Calculated properties

Cs3Na2CeBr9 [P-3m1, No. 164] was studied in r2SCAN+SOC, where its spin splitting of the valence band equals 0.00 meV, its valence-band spin-splitting constant equals 0.00 eV Å, its conduction-band spin splitting equals 0.00 meV and its k-linear conduction-band spin-splitting coefficient equals 0.00 eV Å.